DFT results

We ran r2SCAN meta-GGA on tetragonal Ag₂InBSe₄ (I4̄) and found that its hole conductivity effective mass (directional harmonic mean) is 0.680 m_0.
We ran r2SCAN meta-GGA on tetragonal Ti₅V₃ (P4/mmm) and found that its density of states within about 0.2 eV of the Fermi energy is 1.950 states/eV per atom.
We ran HSE06 hybrid DFT on orthorhombic CaF₂ (Pnnm) and found that its computed band-gap energy is 8.98 eV. As measured, CaF2 (fluorite, Fm-3m) has a band gap of 12.0 eV.
When tetragonal ordered RuGa₀.₅Al₀.₅ (P4/mmm) (using the Co₂GaAl cell parameters) is calculated with r2SCAN meta-GGA, the room-temperature resistivity is 5.0 μΩ·cm.
We ran HSE06 hybrid DFT on orthorhombic Hf₂ZrTiSi₂ (Fmm2) and found that its computed band-gap energy is 0.00 eV.
When Cu2ThSb2 (P-3m1) is calculated with PET-OMat-S (machine-learned potential), the G_H is 23.30 GPa, the VRH Young's modulus is 63.48 GPa, the elastic modulus C11 is 150.3 GPa, the elastic modulus C12 is 59.45 GPa, the elastic modulus C13 is 42.95 GPa and the elastic modulus C33 is 112.2 GPa.
When tetragonal HfPt₂B₂ (I4/mmm) is calculated with r2SCAN meta-GGA, the formation energy is -0.60 eV/atom.
We ran DFT-LDA on tetragonal ZrCuAg (P4/nmm) (using the ZrPdAg cell parameters) and found that its density of states within about 0.2 eV of the Fermi energy is 0.496 states/eV per atom.